| compound | system | method | remark | quadrupole coupling C_Q of ¹⁷O [MHz] | field-gradient asymmetry η |
|---|---|---|---|---|---|
| a-InGaZnO4 (low density, 5.24 g/cc) | O atom (bonded to 3 In and 1 Zn; 3.11 Å from the defect) at an O vacancy holding two H (charge 0; as two H on metals; the missing O was bonded to 2 Ga and 1 Zn; nearest metals Ga at 1.9 Å, Zn at 2.1 Å, Ga at 2.2 Å, In at 3.4 Å and Ga at 3.7 Å) | r2SCAN | such values missed their lab check; a learned potential made the glass | 3.62 | 0.74 |